Computed values

Formula; Symmetry; System; Method; Remark; Result
V5Co8; R-3m; -; BEEF-vdW; -; "N(E) within ~0.4 eV of EF 1.174 states/eV per atom; spin polarization P close to the Fermi level -19.27 %; largest local spin magnetic moment μ_spin 1.090 μB"
V3Pd2; I4/mmm; neutral Pd monovacancy (v_Pd), cell size N_atoms = 25; rev-vdW-DF2; -; N(E) within ~0.4 eV of EF 0.953 states/eV per atom
CaIrIn4; Pmma; (001) slab, 7.4 Å thick film; HSE; -; calculated VBM–CBM gap 0.00 eV
Ti2Sn; I4/mmm; neutral antisite Ti on the Sn sublattice (Ti_Sn), cell size N_atoms = 27; GGA-PBEsol; -; N(E) within ~0.4 eV of EF 1.079 states/eV per atom
Al2AsSb; Pm; In substituting for Al (site 1 of 6), 1 in 12; HSE; doubtful: it includes the strain energy of another functional's geometry; substitution energy 0.49 eV
ScCu6Si2; P4/mmm; neutral Si vacancy, 36-atom cell; GGA-PBEsol; -; N(E) within ~0.4 eV of EF 0.373 states/eV per atom
tistarite (titanium(III) oxide); -; -; GGA-PBEsol; -; N(E) within ~0.4 eV of EF 0.584 states/eV per atom
uranium dibismuthide; P4/nmm; (100) slab, 8.8 Å thick film; GGA-PBEsol; not the ground state; specific surface energy 0.89 J m-2
CrCo2Ge; Fm-3m; -; BEEF-vdW; -; "N(E) within ~0.2 eV of EF 0.569 states/eV per atom; avg. Fermi velocity vF 2.089 10⁵ m/s; spin polarization P close to the Fermi level 99.34 %; largest local spin magnetic moment μ_spin 2.119 μB"
SrCuCrAs2; I-4m2; (100) slab, 4.0 Å thick film; HSE; doubtful; CBM depth below vacuum 4.11 eV
BaCu2GeS3Se; P1; neutral Se monovacancy (V_Se), 32-atom cell, μi = μi(pure element); HSE; doubtful: it includes the strain energy of another functional's geometry; E_form 1.61 eV
Na10SrSn12; I-43m; K substituting for Na (4-fold site), 1 in 20; BEEF-vdW; doubtful: it includes the strain energy of another functional's geometry; substitution energy -0.09 eV